- Pb$_{3}$S$_{2}$Se (1 1 0) in I4/mmm, no. 139, film thickness 11.9 Å: PET-OMat-S (machine-learned potential) surface energy 0.12 J/m²
- CaHfNi$_{10}$ in P6/mmm, no. 191, point defect Cd$_{Ni}$ (site 1 of 3), 10% Cd-doped: LAK (remark: doubtful) net spin moment of the cell 3.344 μB